Calculated properties

[DFT-PBEsol] hexagonal GaGeNi2 in P63/mmc (remark: without LO-TO splitting): highest Γ-point phonon frequency = 262 cm⁻¹
[DFT-HSE06] gamma-TiCu in P4/nmm, +1.5% biaxial strain in the (110) plane (remark: without LO-TO splitting): highest Γ-point phonon frequency = 311 cm⁻¹